KLaO2 (R-3m): theory against experiment

Lattice constant a. Calculations give 3.663 Å with DFT-LDA, 3.69 Å with GGA-PBEsol and 3.731 Å with GGA-PBE. In the lab it is 3.7 Å (α-NaFeO2 type, X-ray powder diffraction).